formula & space group & case & method & remark & segregation energy at the site closest to the fault plane (negative = bound) [eV] & ΔE_seg (most favorable site near the fault, negative = segregation favored) [eV] & change in fault energy per 1% of sites, estimated for a dilute random solid solution [mJ/m²] \\
\hline
InN (indium(III) nitride) & P63mc & Ga_In at the (0001) I2 stacking fault, charge 0 & r2SCAN & not checked against measurements & 0.020 & 0.000 & -0.5 \\